[HSE06 + spin-orbit coupling] PtGeSe (No. 29), free carriers (electrons): thermopower at room temperature for a doping level of 1e+18 cm⁻³ = -355 μV K⁻¹, thermopower at room temperature for a doping level of 1e+19 cm⁻³ = -181 μV K⁻¹, thermopower at room temperature for a doping level of 1e+20 cm⁻³ = -70 μV K⁻¹, thermopower at room temperature for a doping level of 1e+21 cm⁻³ = -31 μV K⁻¹
[r²SCAN + spin-orbit coupling] Ga4As3N (P-43m), holes (remark: The undoped crystal's own electrons and holes change the coefficient by 10 μV/K or more up to 10²¹ per cm³ at 300 K, up to 10²¹ at 600 K and up to 10²¹ at 900 K, and the second set's often at heavier doping and lower temperature too. Those values hang on the overlap, and on giving electrons and holes the same relaxation time. r2SCAN can close a real gap. HSE06 gives these bands no gap): thermopower at room temperature for a doping level of 1e+18 cm⁻³ = 11 μV K⁻¹, thermopower at room temperature for a doping level of 1e+19 cm⁻³ = 13 μV K⁻¹, thermopower at room temperature for a doping level of 1e+20 cm⁻³ = 24 μV K⁻¹, thermopower at room temperature for a doping level of 1e+21 cm⁻³ = 56 μV K⁻¹
[HSE06 + spin-orbit coupling] ordered Ba0.5Sr0.5Ga2O4 (No. 44), free carriers (electrons): thermopower at room temperature for a doping level of 1e+18 cm⁻³ = -366 μV K⁻¹, thermopower at room temperature for a doping level of 1e+19 cm⁻³ = -180 μV K⁻¹, thermopower at room temperature for a doping level of 1e+20 cm⁻³ = -52 μV K⁻¹
[HSE06 + spin-orbit coupling] Hg2CdTe2Se (No. 36), free carriers (electrons): thermopower at room temperature for a doping level of 1e+18 cm⁻³ = -102 μV K⁻¹, thermopower at room temperature for a doping level of 1e+19 cm⁻³ = -37 μV K⁻¹
[HSE06 + spin-orbit coupling] Heusler Ru2TiSn (Fm-3m), electrons: thermopower at room temperature for a doping level of 1e+18 cm⁻³ = -718 μV K⁻¹, thermopower at room temperature for a doping level of 1e+19 cm⁻³ = -520 μV K⁻¹, thermopower at room temperature for a doping level of 1e+20 cm⁻³ = -323 μV K⁻¹, thermopower at room temperature for a doping level of 1e+21 cm⁻³ = -138 μV K⁻¹
[r²SCAN + spin-orbit coupling] SrLa2Se4 (I-42d), holes: thermopower at room temperature for a doping level of 1e+18 cm⁻³ = 505 μV K⁻¹, thermopower at room temperature for a doping level of 1e+19 cm⁻³ = 311 μV K⁻¹, thermopower at room temperature for a doping level of 1e+20 cm⁻³ = 151 μV K⁻¹, thermopower at room temperature for a doping level of 1e+21 cm⁻³ = 73 μV K⁻¹
[r²SCAN + spin-orbit coupling] SnSe5 (No. 12), p-type conduction (remark: The undoped crystal's own electrons and holes change the coefficient by 10 μV/K or more up to 10¹⁸ per cm³ at 600 K and up to 10¹⁹ at 900 K, and the second set's often at heavier doping and lower temperature too. Those values, of which some even have their sign reversed, hang on the gap, and on giving electrons and holes the same relaxation time. r2SCAN usually makes a gap too narrow. HSE06 gives these bands a gap of 0.76 eV): thermopower at room temperature for a doping level of 1e+18 cm⁻³ = 558 μV K⁻¹, thermopower at room temperature for a doping level of 1e+19 cm⁻³ = 362 μV K⁻¹, thermopower at room temperature for a doping level of 1e+20 cm⁻³ = 181 μV K⁻¹, thermopower at room temperature for a doping level of 1e+21 cm⁻³ = 52 μV K⁻¹
[r²SCAN + spin-orbit coupling] HgGeS (P3m1), electrons (remark: The undoped crystal's own electrons and holes change the coefficient by 10 μV/K or more up to 10¹⁹ per cm³ at 900 K, and the second set's often at heavier doping and lower temperature too. Those values hang on the gap, and on giving electrons and holes the same relaxation time. r2SCAN usually makes a gap too narrow. HSE06 gives these bands a gap of 0.94 eV): thermopower at room temperature for a doping level of 1e+18 cm⁻³ = -433 μV K⁻¹, thermopower at room temperature for a doping level of 1e+19 cm⁻³ = -240 μV K⁻¹, thermopower at room temperature for a doping level of 1e+20 cm⁻³ = -83 μV K⁻¹, thermopower at room temperature for a doping level of 1e+21 cm⁻³ = -28 μV K⁻¹
[r²SCAN + spin-orbit coupling] Ru2TiSi (No. 225), p-type conduction (remark: The undoped crystal's own electrons and holes change the coefficient by 10 μV/K or more up to 10¹⁹ per cm³ at 300 K, up to 10¹⁹ at 600 K and up to 10²⁰ at 900 K, and the second set's often at heavier doping and lower temperature too. Those values hang on the gap, and on giving electrons and holes the same relaxation time. HSE06 gives these bands a gap of 0.71 eV): thermopower at room temperature for a doping level of 1e+18 cm⁻³ = 90 μV K⁻¹, thermopower at room temperature for a doping level of 1e+19 cm⁻³ = 178 μV K⁻¹, thermopower at room temperature for a doping level of 1e+20 cm⁻³ = 74 μV K⁻¹
[HSE06 + spin-orbit coupling] YCuW2O8 (No. 2), p-type conduction: thermopower at room temperature for a doping level of 1e+18 cm⁻³ = 645 μV K⁻¹, thermopower at room temperature for a doping level of 1e+19 cm⁻³ = 447 μV K⁻¹, thermopower at room temperature for a doping level of 1e+20 cm⁻³ = 256 μV K⁻¹, thermopower at room temperature for a doping level of 1e+21 cm⁻³ = 101 μV K⁻¹
[r²SCAN + spin-orbit coupling] SrGa2O(BO3)2 (R32), holes (remark: The holes are so heavy that they may hop rather than move in bands, which the calculation assumes): thermopower at room temperature for a doping level of 1e+18 cm⁻³ = 815 μV K⁻¹, thermopower at room temperature for a doping level of 1e+19 cm⁻³ = 617 μV K⁻¹, thermopower at room temperature for a doping level of 1e+20 cm⁻³ = 418 μV K⁻¹, thermopower at room temperature for a doping level of 1e+21 cm⁻³ = 218 μV K⁻¹
[HSE06 + spin-orbit coupling] Sr2Bi2O2Se3 (C2/m), holes: thermopower at room temperature for a doping level of 1e+18 cm⁻³ = 418 μV K⁻¹, thermopower at room temperature for a doping level of 1e+19 cm⁻³ = 230 μV K⁻¹, thermopower at room temperature for a doping level of 1e+20 cm⁻³ = 106 μV K⁻¹, thermopower at room temperature for a doping level of 1e+21 cm⁻³ = 34 μV K⁻¹
[r²SCAN + spin-orbit coupling] Y2Be2GeO7 (No. 113), free carriers (electrons): thermopower at room temperature for a doping level of 1e+18 cm⁻³ = -414 μV K⁻¹, thermopower at room temperature for a doping level of 1e+19 cm⁻³ = -223 μV K⁻¹, thermopower at room temperature for a doping level of 1e+20 cm⁻³ = -75 μV K⁻¹
[r²SCAN + spin-orbit coupling] CaMo2O7 (No. 4), p-type conduction (remark: The holes are so heavy that they may hop rather than move in bands, which the calculation assumes): thermopower at room temperature for a doping level of 1e+18 cm⁻³ = 819 μV K⁻¹, thermopower at room temperature for a doping level of 1e+19 cm⁻³ = 621 μV K⁻¹, thermopower at room temperature for a doping level of 1e+20 cm⁻³ = 422 μV K⁻¹, thermopower at room temperature for a doping level of 1e+21 cm⁻³ = 221 μV K⁻¹
[r²SCAN + spin-orbit coupling] TeSeO (No. 11), p-type conduction: thermopower at room temperature for a doping level of 1e+18 cm⁻³ = 521 μV K⁻¹, thermopower at room temperature for a doping level of 1e+19 cm⁻³ = 326 μV K⁻¹, thermopower at room temperature for a doping level of 1e+20 cm⁻³ = 153 μV K⁻¹, thermopower at room temperature for a doping level of 1e+21 cm⁻³ = 53 μV K⁻¹
[r²SCAN + spin-orbit coupling] Li5NbO5 (No. 15), p-type conduction: thermopower at room temperature for a doping level of 1e+18 cm⁻³ = 770 μV K⁻¹, thermopower at room temperature for a doping level of 1e+19 cm⁻³ = 571 μV K⁻¹, thermopower at room temperature for a doping level of 1e+20 cm⁻³ = 373 μV K⁻¹, thermopower at room temperature for a doping level of 1e+21 cm⁻³ = 177 μV K⁻¹
[r²SCAN + spin-orbit coupling] RuSbAs (No. 31), p-type conduction (remark: The undoped crystal's own electrons and holes change the coefficient by 10 μV/K or more up to 10¹⁹ per cm³ at 600 K and up to 10²⁰ at 900 K, and the second set's often at heavier doping and lower temperature too. Those values hang on the gap, and on giving electrons and holes the same relaxation time. r2SCAN usually makes a gap too narrow. HSE06 gives these bands a gap of 0.72 eV): thermopower at room temperature for a doping level of 1e+18 cm⁻³ = 569 μV K⁻¹, thermopower at room temperature for a doping level of 1e+19 cm⁻³ = 377 μV K⁻¹, thermopower at room temperature for a doping level of 1e+20 cm⁻³ = 217 μV K⁻¹, thermopower at room temperature for a doping level of 1e+21 cm⁻³ = 100 μV K⁻¹
[HSE06 + spin-orbit coupling] ZnIn2SnO6 (No. 146), free carriers (electrons): thermopower at room temperature for a doping level of 1e+18 cm⁻³ = -301 μV K⁻¹, thermopower at room temperature for a doping level of 1e+19 cm⁻³ = -126 μV K⁻¹, thermopower at room temperature for a doping level of 1e+20 cm⁻³ = -32 μV K⁻¹
[r²SCAN + spin-orbit coupling] CaAl2Si2-type BaMg2As2 (No. 164), p-type conduction: thermopower at room temperature for a doping level of 1e+18 cm⁻³ = 492 μV K⁻¹, thermopower at room temperature for a doping level of 1e+19 cm⁻³ = 301 μV K⁻¹, thermopower at room temperature for a doping level of 1e+20 cm⁻³ = 137 μV K⁻¹, thermopower at room temperature for a doping level of 1e+21 cm⁻³ = 50 μV K⁻¹
[HSE06 + spin-orbit coupling] gamma-BaAlF5 (P21), electrons: thermopower at room temperature for a doping level of 1e+18 cm⁻³ = -404 μV K⁻¹, thermopower at room temperature for a doping level of 1e+19 cm⁻³ = -214 μV K⁻¹, thermopower at room temperature for a doping level of 1e+20 cm⁻³ = -68 μV K⁻¹
[HSE06 + spin-orbit coupling] InAl11O17 (No. 194), p-type conduction: thermopower at room temperature for a doping level of 1e+18 cm⁻³ = 710 μV K⁻¹, thermopower at room temperature for a doping level of 1e+19 cm⁻³ = 511 μV K⁻¹, thermopower at room temperature for a doping level of 1e+20 cm⁻³ = 313 μV K⁻¹, thermopower at room temperature for a doping level of 1e+21 cm⁻³ = 118 μV K⁻¹
[r²SCAN + spin-orbit coupling] KCuO2 (No. 63), free carriers (electrons) (remark: The undoped crystal's own electrons and holes change the coefficient by 10 μV/K or more up to 10¹⁸ per cm³ at 900 K, and the second set's often at heavier doping and lower temperature too. Those values hang on the gap, and on giving electrons and holes the same relaxation time. r2SCAN usually makes a gap too narrow. HSE06 gives these bands a gap of 2.97 eV): thermopower at room temperature for a doping level of 1e+18 cm⁻³ = -665 μV K⁻¹, thermopower at room temperature for a doping level of 1e+19 cm⁻³ = -467 μV K⁻¹, thermopower at room temperature for a doping level of 1e+20 cm⁻³ = -274 μV K⁻¹, thermopower at room temperature for a doping level of 1e+21 cm⁻³ = -121 μV K⁻¹
[HSE06 + spin-orbit coupling] YInSeS (No. 187), free carriers (electrons): thermopower at room temperature for a doping level of 1e+18 cm⁻³ = -443 μV K⁻¹, thermopower at room temperature for a doping level of 1e+19 cm⁻³ = -259 μV K⁻¹, thermopower at room temperature for a doping level of 1e+20 cm⁻³ = -148 μV K⁻¹, thermopower at room temperature for a doping level of 1e+21 cm⁻³ = -69 μV K⁻¹
[r²SCAN + spin-orbit coupling] half-Heusler ZrNiSn, free carriers (electrons) (remark: The undoped crystal's own electrons and holes change the coefficient by 10 μV/K or more up to 10¹⁸ per cm³ at 600 K and up to 10¹⁹ at 900 K, and the second set's often at heavier doping and lower temperature too. Those values hang on the gap, and on giving electrons and holes the same relaxation time. HSE06 gives these bands a gap of 0.58 eV): thermopower at room temperature for a doping level of 1e+18 cm⁻³ = -563 μV K⁻¹, thermopower at room temperature for a doping level of 1e+19 cm⁻³ = -366 μV K⁻¹, thermopower at room temperature for a doping level of 1e+20 cm⁻³ = -178 μV K⁻¹, thermopower at room temperature for a doping level of 1e+21 cm⁻³ = -50 μV K⁻¹
[r²SCAN + spin-orbit coupling] ordered AlSb0.25As0.75 (No. 215), free carriers (electrons): thermopower at room temperature for a doping level of 1e+18 cm⁻³ = -297 μV K⁻¹, thermopower at room temperature for a doping level of 1e+19 cm⁻³ = -125 μV K⁻¹, thermopower at room temperature for a doping level of 1e+20 cm⁻³ = -36 μV K⁻¹
[r²SCAN + spin-orbit coupling] AgZnInF6 (No. 163), p-type conduction (remark: The holes are so heavy that they may hop rather than move in bands, which the calculation assumes): thermopower at room temperature for a doping level of 1e+18 cm⁻³ = 799 μV K⁻¹, thermopower at room temperature for a doping level of 1e+19 cm⁻³ = 601 μV K⁻¹, thermopower at room temperature for a doping level of 1e+20 cm⁻³ = 402 μV K⁻¹, thermopower at room temperature for a doping level of 1e+21 cm⁻³ = 203 μV K⁻¹
[HSE06 + spin-orbit coupling] alpha-Ga2O3, free carriers (electrons): thermopower at room temperature for a doping level of 1e+18 cm⁻³ = -321 μV K⁻¹, thermopower at room temperature for a doping level of 1e+19 cm⁻³ = -142 μV K⁻¹, thermopower at room temperature for a doping level of 1e+20 cm⁻³ = -37 μV K⁻¹
[r²SCAN + spin-orbit coupling] CdInAsS (No. 160), free carriers (electrons) (remark: The undoped crystal's own electrons and holes change the coefficient by 10 μV/K or more up to 10¹⁸ per cm³ at 900 K, and the second set's often at heavier doping and lower temperature too. Those values hang on the gap, and on giving electrons and holes the same relaxation time. r2SCAN usually makes a gap too narrow. HSE06 gives these bands a gap of 0.80 eV): thermopower at room temperature for a doping level of 1e+18 cm⁻³ = -164 μV K⁻¹, thermopower at room temperature for a doping level of 1e+19 cm⁻³ = -53 μV K⁻¹
[r²SCAN + spin-orbit coupling] La2Bi2Ti3O12 (No. 42), free carriers (electrons): thermopower at room temperature for a doping level of 1e+18 cm⁻³ = -459 μV K⁻¹, thermopower at room temperature for a doping level of 1e+19 cm⁻³ = -261 μV K⁻¹, thermopower at room temperature for a doping level of 1e+20 cm⁻³ = -76 μV K⁻¹, thermopower at room temperature for a doping level of 1e+21 cm⁻³ = -33 μV K⁻¹
[r²SCAN + spin-orbit coupling] SrGa2(P2O7)2 (P-1), holes: thermopower at room temperature for a doping level of 1e+18 cm⁻³ = 707 μV K⁻¹, thermopower at room temperature for a doping level of 1e+19 cm⁻³ = 508 μV K⁻¹, thermopower at room temperature for a doping level of 1e+20 cm⁻³ = 311 μV K⁻¹, thermopower at room temperature for a doping level of 1e+21 cm⁻³ = 124 μV K⁻¹
[HSE06 + spin-orbit coupling] LaBiF6 (No. 38), p-type conduction: thermopower at room temperature for a doping level of 1e+18 cm⁻³ = 707 μV K⁻¹, thermopower at room temperature for a doping level of 1e+19 cm⁻³ = 509 μV K⁻¹, thermopower at room temperature for a doping level of 1e+20 cm⁻³ = 313 μV K⁻¹, thermopower at room temperature for a doping level of 1e+21 cm⁻³ = 128 μV K⁻¹
[HSE06 + spin-orbit coupling] BaCuSi2P3 (P21/m), holes: thermopower at room temperature for a doping level of 1e+18 cm⁻³ = 459 μV K⁻¹, thermopower at room temperature for a doping level of 1e+19 cm⁻³ = 266 μV K⁻¹, thermopower at room temperature for a doping level of 1e+20 cm⁻³ = 108 μV K⁻¹, thermopower at room temperature for a doping level of 1e+21 cm⁻³ = 25 μV K⁻¹